orthorhombic CrSBr (Pmmn)
functional: r²SCAN+rVV10
bandgap shift for +1% in-plane strain: -43 meV